{"formula": "amorphous phase of InGaZnO4 (3 K/ps quench)", "case": "O atom (bonded to 1 In, 1 Ga and 1 Zn; 3.28 Å from the defect) at interstitial H (charge -1; as H on metal; nearest metals In at 1.8 Å, Ga at 1.9 Å, Ga at 2.5 Å, Ga at 2.8 Å and In at 3.8 Å)", "xc": "LAK on r2SCAN geometries", "remark": "such values missed their lab check; a learned potential made the glass; usually not the lowest form at this charge; includes a lasting rearrangement of the glass", "C_Q(¹⁷O) [MHz]": 4.38}